brownmillerite Ba2In2O5, In-on-Ba antisite defect by HSE06 -> E(+/0) - E_VBM 2.17 eV, E_CBM - E(+/0) 0.02 eV
ordered MgSiAs0.5P1.5 (C2), P vacancy, site 4c at 0.25 0.26 0.71 by DD-RSH-CAM -> E(3+/2+) - E_VBM 0.40 eV, E_CBM - E(3+/2+) 1.70 eV, E(2+/+) - E_VBM 0.40 eV, E_CBM - E(2+/+) 1.69 eV, E(+/0) - E_VBM 1.14 eV, E_CBM - E(+/0) 0.95 eV
K2AgSb3O9 (Pn-3), substitutional N on the O site, site 24h at 0.04 0.09 0.75 by DD-RSH-CAM -> E(+/0) - E_VBM 0.72 eV, E_CBM - E(+/0) 4.18 eV, E(0/-) - E_VBM 3.24 eV, E_CBM - E(0/-) 1.67 eV
ordered ZnTe0.25Se0.75 (R3m), substitutional Li on the Zn site, site 3a at 0 0 0.75 by r2SCAN+rVV10 with HSE06 band edges -> E(0/-) - E_VBM 0.08 eV, E_CBM - E(0/-) 1.44 eV
BiScO3 (C2/c), Sc-on-Bi antisite defect by r2SCAN with HSE06 band edges (remark: further charges may be stable) -> E(0/2-) - E_VBM 3.53 eV, E_CBM - E(0/2-) 0.36 eV
CsK2Ho(PO4)2 (P-3m1), O vacancy, site 2d at 1/3 2/3 0.92 by r2SCAN with HSE06 band edges (remark: further charges may be stable; 4f levels left out) -> E(2+/+) - E_VBM 1.46 eV, E_CBM - E(2+/+) 5.34 eV, E(+/0) - E_VBM 2.52 eV, E_CBM - E(+/0) 4.28 eV
orthorhombic inverse perovskite Ca3SiO (Pnma), substitutional F on the O site by r2SCAN with HSE06 band edges (remark: further charges may be stable) -> E(+/0) - E_VBM 0.61 eV, E_CBM - E(+/0) 0.00 eV
o-HfO2 (Pca2_1), substitutional Al on the Hf site by PBE0 -> E(0/-) - E_VBM 1.40 eV